Simulation summary

In₄Mg₇ [C2/m] | DFT (r2SCAN) | volume per atom 22.6 Å3/atom
RbBaPO₄ (rubidium barium orthophosphate) [Pnma] | DFT (r2SCAN) | volume per atom 16.2 Å3/atom
AgMgF3 [R-3c] | DFT (r2SCAN) | volume per atom 11.9 Å3/atom
ZnCu₁₆Sr₇O₂₄ [Cm] | r2SCANh | volume per atom 12.9 Å3/atom
Y3WO7 [Cmcm] | r2SCAN+U | volume per atom 13.1 Å3/atom
Mg₂SiSe₄ [I4̄] | DFT (r2SCAN) | volume per atom 25.6 Å3/atom
AlTa₇ [Pm3̄] | DFT (r2SCAN) | volume per atom 17.9 Å3/atom
InBeLa₃S₇ [P6₃] | DFT (r2SCAN) | volume per atom 23.3 Å3/atom